Calculated properties

With PBEsol+DMFT, we obtain for V3Al in P4/mmm, tetragonal a calculated energy band gap of 0.00 eV. Measurements on V3Al (phase not stated) find a band gap of 0 eV (a metal, no gap).